Calculated properties

| Compound | Symmetry | System | Theory | DOS near E$_{F}$ (about ±0.2 eV) [states/eV per atom] | E$_{strained}$ − E$_{unstrained}$ [meV/atom] | Shear component of the stress tensor [GPa] |
|---|---|---|---|---|---|---|
| WMo | Cmmm | [100]–[001] shear strain: +4.5% | RPBE | 0.549 | 12.12 | 5.451 |